First-principles data

[r2SCAN] tetragonal Ca4Zr3TiV8O32 in I-42m, tetragonal, no spin: enthalpy of formation = -3.0 eV/atom
[r2SCAN] triclinic Sc7ZrB24O48 in P1, triclinic (remark: the magnetic order is undecided): maximum magnetic moment on an individual atom = 0.36 μ_B, magnetisation μ0M = 0.01 T, energetic preference for ferromagnetism over the lowest-lying alternative ordering = 0.0 meV per magnetic atom
[r2SCAN with spin-orbit coupling] monoclinic Na2HfSe3 in C2/m, monoclinic: linear-in-k spin-splitting parameter of the conduction band edge from r²SCAN = 0.00 eV Å, relative weight of the Rashba component in the r2SCAN conduction-band-edge spin texture = 0.00 %, valley splitting at the valence band maximum (r2SCAN) = 0.000 meV
[r2SCAN+U] rosiaite-type manganese antimonate: bulk modulus = 130 GPa